DFT results

dried amorphous SiO2, with strained, exposed Si and 1.4 free OH per nm², reaction O-H* + Si2Cl6 → O-Si(SiCl3)Cl2* + HCl (first ligand exchange; SiCl3 = trichlorosilyl), 1.45 nm² cell
functional: r2SCAN+rVV10
remark: one patch of a glass that a learned potential made
final-state Si–O bond length (new bond): 1.61 angstrom